With r2SCAN+D3(BJ)-ATM, we obtain for La2YC3O9F3 (Amm2) (remark: doubtful: the cell and its end members may not have kept one structure) an energy of mixing from LaCO3F and YCO3F in the P-62m structure of 7.203 meV/atom.

With r2SCANh, we obtain for Y2LaC3O9F3 (Amm2, no. 38) (remark: doubtful: it includes the strain energy of another functional's geometry) an energy of mixing from LaCO3F and YCO3F in the P-62m structure of 8.659 meV/atom.